DFT results

Formula, Space group, Theory, Interband ε2 (0.5 eV), Interband ε2 (0.75 eV), Interband ε2 (1 eV), Interband ε2 (1.25 eV), Interband ε2 (1.5 eV), Interband ε2 (2 eV)
monoclinic Ba2Zn2Al3, C2/m, r²SCAN, 46, 34, 26, 21, 16, 13